Crystal  Space group  Method  Result
Ba2Mg3Ag2  C2/m  r²SCAN  ρλ along the worst axis 31.1 ×10⁻¹⁶ Ω m²
Ga2PdHo  #63  r²SCAN  cell volume per atom 18 Å³ per atom
PdEu2RaO5  #127  r²SCAN shifted to the HSE06 gap  n(0) 2.55; high-frequency dielectric constant ε_∞ 6.53; refractive index at 589 nm 3.26; zero-frequency electronic birefringence Δn(0) 0.111; birefringence at 589 nm 0.268; threshold energy for direct absorption of 1 per micrometer 2.32 eV
CrGaLiO4  #15  HSE  computed bandgap 2.2 eV
Cr3Mn5  Cmmm  r²SCAN  ħω_p (intraband, unscreened) 4.68 eV; smallest eigenvalue of the unscreened plasma frequency tensor 4.61 eV; ħω of the lowest plasmon 14.81 eV; total solar absorptance of an opaque surface 48 %; luminous transmittance of a 10 nm thick film 47 %; spectral width of the hyperbolic regime 0.00 eV
Ru3Co  #187  r²SCAN  Co-site V_zz -2.36 ×10²¹ V/m²; η_Q(Co) 0.00; magnitude of the Co quadrupole coupling constant 23.9 MHz; position of the highest-frequency peak in the cobalt NQR spectrum 5.13 MHz
AlCuCaSi2  #119  r²SCAN  cell volume per atom 17 Å³ per atom
thallous triiodide (TlI3)  #62  r²SCAN+rVV10  energy separation between the two highest valence bands 0.00 eV